First-principles data

According to r²SCAN+rVV10, substitutional Pd on the Cd site in wurtzite cadmium sulfide in P6₃mc has a d_min(Pd–S), q = 0 of 2.41 angstrom, an off-centre displacement of the Pd atom at charge 0 of 0.17 angstrom, a d_min(Pd–S), q = -1 of 2.35 angstrom and an off-centre displacement of the Pd atom at charge -1 of 0.55 angstrom.